Simulation summary

[r2SCAN+D4] PtHf2Se6 in P-3m1: density = 7.73 g/cm³, energy above competing phases = 3 meV/atom
[r2SCAN+rVV10] C2ON2 in Cmcm: density = 1.99 g/cm³, energy above competing phases = 466 meV/atom, cohesive energy = 5.54 eV/atom
[r2SCAN meta-GGA] Zn2Ir3Ge in P4/nmm: density = 15.83 g/cm³, energy above competing phases = 18 meV/atom, cohesive energy = 4.94 eV/atom, states at Fermi level = 0.19 per eV per atom
[r2SCAN+rVV10] Ru2WVTa4 in I4/mmm: density = 15.27 g/cm³, cohesive energy = 7.84 eV/atom, states at Fermi level = 0.53 per eV per atom
[r2SCAN+D4] PtO(SO4) in P-1: density = 5.99 g/cm³
[r2SCAN+D4] YGeTe4 in Cmcm: density = 5.80 g/cm³, energy above competing phases = 46 meV/atom, states at Fermi level = 0.22 per eV per atom
[r2SCAN meta-GGA] SrAl2Se4 in Cccm: density = 4.00 g/cm³, energy above competing phases = -80 meV/atom, cohesive energy = 4.20 eV/atom
[r2SCAN+rVV10] BiInTe in R-3m: density = 6.80 g/cm³, energy above competing phases = 43 meV/atom, cohesive energy = 2.81 eV/atom, states at Fermi level = 0.05 per eV per atom